Computed values

| compound | symmetry | system | theory | remark | transverse ordinary magnetoresistance Δρ/ρ0 (three-axis mean, B × mean free path = 100 T·nm) [%] | transverse ordinary magnetoresistance Δρ/ρ0 (three-axis mean, B × mean free path = 1000 T·nm) [%] | orbital magnetoresistance with field parallel to current (average of three axes, B times mean free path = 100 T nm) [%] | orbital magnetoresistance with field parallel to current (average of three axes, B times mean free path = 1000 T nm) [%] |
|---|---|---|---|---|---|---|---|---|
| magnesium iridium arsenide Mg4Ir7As6 | Im-3m | geometry optimized at the r²SCAN level | r2SCAN with spin–orbit coupling + Boltzmann transport with a constant mean free path | not checked against measurements | 2.4 | 38 | 0.89 | 18 |
| Ca6Cu2Sn7 | C2/m | r2SCAN structure, axes b < c < a | r2SCAN with spin–orbit coupling + Boltzmann transport with a constant mean free path | not checked against measurements | 2.8 | 87 | 1.3 | 21 |